monoclinic GeO$_6$Si$_2$ [C2] by r²SCAN -> calculated max. energy gap near E$_F$ 5.244 eV, calculated energy of the lowest unoccupied state relative to the highest occupied state 5.244 eV
zinc diphosphide (ZnP$_2$), slab cut parallel to the (001) plane, ~14 Å thick by PBE0@PBE -> calculated bandgap energy 2.9 eV
marcasite-type iron diselenide [Pnnm], (010) face, 14.5 Å thick film by r²SCAN+rVV10 (remark: doubtful) -> calculated minimum direct band gap 0.466 eV
trigonal EuGeN$_2$ [P3m1] by PBEsol (remark: doubtful) -> electronic density of states near the Fermi level (within about 0.2 eV) 0.840 states/eV per atom, spin polarization P close to the Fermi level 87.89 %
trigonal BInP$_2$ [P3m1] by PBEsol -> ΔH$_f$ 0.1 eV/atom
monoclinic ordered In$_{0.125}$Ga$_{0.5}$Al$_{0.375}$Sb [Pm] by r²SCAN+D3(BJ) -> hole effective mass m$_h$* harmonically averaged over directions 0.114 m₀
Ba2SrSi6 [P-3m1] by PBEsol -> ΔH$_f$ -0.4 eV/atom
rhombohedral AuInSe$_2$ [R3m] by PBE+D3(BJ) -> V/N 28 Å³ per atom
CuPt-ordered InAs$_{0.5}$Sb$_{0.5}$ [R3m], (11-20) face, 6.7 Å thick film by RPBE -> electron affinity (EA) 4.0 eV
SrZnAlSi2 [P3m1] by SevenNet-l3i5 (machine-learned potential) (remark: without LO-TO splitting) -> maximum zone-center phonon frequency (no LO-TO splitting) 299 cm^-1
chalcopyrite copper gallium disulfide [I-42d], (110) face, 5.6 Å thick film by PBE -> valence band maximum below the vacuum level 5.5 eV
tetragonal CaIn$_2$Si$_2$ [P4mm] by LDA (remark: doubtful: it includes the strain energy of another functional's geometry) -> ΔH$_f$ 0.0 eV/atom
orthorhombic Mo$_2$W [Fmmm], (001) face, 20.2 Å thick film by WC -> WF 4.6 eV
tetragonal BiKMg [P4/nmm], (100) face, 12.2 Å thick film by BLYP -> electron affinity (EA) 2.5 eV
tetragonal tungsten digermanide (WGe$_2$) [I4/mmm], neutral interstitial H atom (H$_{i}$), germanium-rich, 27 atoms/cell by SevenNet-l3i5 (machine-learned potential) -> ΔE$_f$ 1.0 eV
MgCdF4 [P4/mmm] by PET-MAD-S 1.6 (machine-learned potential) -> V/N 12 Å³ per atom